AuInTe₂ in P1, biaxially strained by +0.8% in the (001) plane by MS0 => cell volume per atom 32.8 Å3/atom
Sr3Ca5As4 in C2 by HISS => cell volume per atom 29.9 Å3/atom
InSr₂ in I4/mmm by rev-vdW-DF2 => density of states N(E) averaged over approximately EF ± 0.2 eV 0.803 states/eV per atom, average electron speed at the Fermi level 4.543 10⁵ m/s
LiNbO3-type ZnTiO3 in R3c by HSE => cell volume per atom 10.2 Å3/atom
Cl₃K₂Tl in Immm, biaxially strained by +1% in the (100) plane by DFT-LDA => cell volume per atom 29.1 Å3/atom
Bi₄CdGe₂Mg in I-4 by TM => density of states N(E) averaged over approximately EF ± 0.4 eV 0.139 states/eV per atom
HfSb₂ in I4/mcm by LAK => formation enthalpy -0.29 eV/atom
Ca₂GaSr in P4mm by GGA-PBEsol => ΘD (elastic) 227.7 K
MgLaNi2Bi2 in P-3m1 by WC => theoretical energy band gap 0.00 eV
Br₄Cl₂InRbSn in C2, biaxially strained by -0.8% in the (001) plane by r²SCAN (remark: without LO-TO splitting) => highest-frequency Γ mode without LO–TO splitting 235 1/cm
H₆IrK₂Na in Fm-3m, biaxially strained by +0.8% in the (110) plane by DFT-LDA => E_strain 0.285 meV atom⁻¹, mean in-plane stress σ∥ (positive = tensile) 0.604 GPa
AlAs₄Ga₂Y in I-42m by GGA-PBEsol => lowest Γ-point phonon frequency excluding acoustic modes (imaginary reported as negative) 55.12 1/cm